DFT results

- MnB<sub>2</sub> [P6/mmm, no. 191]: GW (G0W0 from PBE) (remark: not the ground state) calculated energy band gap 0.00 eV; vs experiment: band gap 0 eV (a metal, no gap)
- RbKCdTe [F-43m]: PET-MAD-S 1.6 (machine-learned potential) B<sub>0</sub> 15 GPa
- Ba2Cu2BiAs [P-6m2], at 1.5 GPa: BLYP N(E) within ~0.4 eV of E<sub>F</sub> 0.182 states/eV per atom
- MnPd<sub>2</sub>Al<sub>4</sub> [R-3m, no. 166]: PBEsol calculated density 6.027 g/cm3, mean nearest-neighbor separation 2.537 angstrom, lattice parameter a 4.203 angstrom, lattice parameter c 20.30 angstrom, mean distance between the palladium site and the 11 closest atoms 2.664 angstrom
- Co<sub>7</sub>MnNi<sub>2</sub> [P3m1, no. 156]: PBEsol (remark: doubtful) cell volume per atom 10.3 A^3/atom
- RbAuF6 [R-3]: evGW0@r2SCAN calculated energy band gap 7.52 eV
- Cd<sub>7</sub>BeSeTe<sub>7</sub> [R3m, no. 160]: SevenNet-0 (machine-learned potential) polycrystalline shear modulus in the Voigt-Reuss-Hill approximation 9.45 GPa, Hill-averaged Young's modulus 26.04 GPa, elastic constant C<sub>11</sub> 45.70 GPa, elastic constant C<sub>12</sub> 27.49 GPa, elastic constant C<sub>13</sub> 27.95 GPa, elastic constant C<sub>33</sub> 63.61 GPa
- LaPd3Ge [Imma]: PBEsol (remark: without LO-TO splitting) highest phonon wavenumber at q = 0 (without LO–TO splitting) 285 cm-1
- Pd<sub>3</sub>InSn<sub>2</sub> [P-6m2, no. 187]: BLYP (remark: doubtful: it includes the strain energy of another functional's geometry) energy measured from that of the P6/mmm ordering with an unlike-pair fraction of 60% 40.08 meV/atom
- Ga<sub>2</sub>AlPS<sub>3</sub> [Cm, no. 8]: r2SCAN calculated density 3.243 g/cm3, mean nearest-neighbor separation 2.262 angstrom, lattice parameter a 12.54 angstrom, b lattice parameter 3.720 angstrom, lattice parameter c 6.529 angstrom, β angle of the conventional unit cell 99.19 °
- CaB<sub>2</sub>F<sub>8</sub> [P-3m1, no. 164]: r2SCAN+rVV10 (remark: doubtful) hole conductivity effective mass (directional harmonic mean) 6.963 m0
- CaGeH<sub>6</sub> [R-3, no. 148]: rMS-RPBEl calculated energy band gap 1.42 eV